{"compound": "K3Nb2AsSe11", "space_group": "Cc", "method": "r2SCAN+rVV10", "mean Bader charge on potassium atoms [e]": 0.84, "mean Bader charge on niobium atoms [e]": 1.72, "mean Bader charge on arsenic atoms [e]": 0.44, "mean Bader charge on selenium atoms [e]": -0.58}
{"compound": "CaVAsO6", "space_group": "P-31c", "method": "r²SCAN", "mean Bader charge on calcium atoms [e]": 1.68, "mean Bader charge on vanadium atoms [e]": 2.38, "mean Bader charge on arsenic atoms [e]": 2.90, "mean Bader charge on oxygen atoms [e]": -1.16}
{"compound": "Ti5AlTe2", "space_group": "I4/mcm", "method": "r²SCAN", "mean Bader charge on titanium atoms [e]": 0.89, "mean Bader charge on aluminum atoms [e]": -1.21, "mean Bader charge on tellurium atoms [e]": -1.62}
{"compound": "CsKBi2O4", "space_group": "C2", "method": "r²SCAN", "mean Bader charge on cesium atoms [e]": 0.82, "mean Bader charge on potassium atoms [e]": 0.86, "mean Bader charge on bismuth atoms [e]": 1.69, "mean Bader charge on oxygen atoms [e]": -1.27}
{"compound": "TiPtAl", "space_group": "P-62c", "method": "r²SCAN", "mean Bader charge on titanium atoms [e]": 1.52, "mean Bader charge on platinum atoms [e]": -3.26, "mean Bader charge on aluminum atoms [e]": 1.75}
{"compound": "Fe2HfIn", "space_group": "Pmma", "method": "r²SCAN", "mean Bader charge on iron atoms [e]": -0.42, "mean Bader charge on hafnium atoms [e]": 1.33, "mean Bader charge on indium atoms [e]": -0.50}
{"compound": "BaYPd2As2", "space_group": "P-3m1", "method": "r²SCAN", "mean Bader charge on barium atoms [e]": 1.31, "mean Bader charge on yttrium atoms [e]": 1.85, "mean Bader charge on palladium atoms [e]": -0.65, "mean Bader charge on arsenic atoms [e]": -0.93}
{"compound": "ErCoC", "space_group": "P42/mmc", "method": "r²SCAN", "mean Bader charge on erbium atoms [e]": 1.74, "mean Bader charge on cobalt atoms [e]": -0.06, "mean Bader charge on carbon atoms [e]": -1.67}